Calculated properties

Compound, Space group, System, Functional, Electron work function [eV]
TiV3O8, Cm, "(001) surface, ending in O over O, VO and Ti", r2SCAN, 4.75
Sr₂Ag₃Au (001) surface, #8, Ag termination above SrAu, r2SCAN, 3.36